| compound | space group | method | compression modulus [GPa] |
|---|---|---|---|
| barium ruthenium hydride Ba₂RuH₆ | #225 | r2SCAN+rVV10 | 46 |
| ZrGe7O16 | C2 | DFT-PBEsol | 13 |
| titanium hydride Ti₃H | #164 | DFT (r2SCAN) | 122 |
| MoB₆O₁₂ | #148 | r2SCAN+rVV10 | 55 |
| calcium yttrium scandium oxide CaYSc₄O₈ | #31 | DFT (r2SCAN) | 165 |
| GeNb₂O₆ | #15 | DFT-PBEsol | 116 |
| Hf8N8Te9 | R-3m | DFT (r2SCAN) | 75 |
| CsAlO(TeO3) | Pna21 | DFT (r2SCAN) | 13 |